Computed values

## cobalt trifluoride (C2/m)
derived from the RPA on the spins' coupling (on r2SCAN+U's orbitals) results
lead of the best antiparallel order over parallel spins by the RPA: 122 meV per magnetic atom

## CrSi₂O₅ (C2/m)
derived from the RPA on the spins' coupling (on r2SCAN+U's orbitals) results
lead of the best antiparallel order over parallel spins by the RPA: 156 meV per magnetic atom

## La2NiMnO6 (P-1)
derived from the RPA on the spins' coupling (on r2SCAN+U's orbitals) results
lead of the best antiparallel order over parallel spins by the RPA: 61 meV per magnetic atom

## MoPO₄ (P1̄)
derived from the RPA on the spins' coupling (on r2SCAN+U's orbitals) results
lead of the best antiparallel order over parallel spins by the RPA: 188 meV per magnetic atom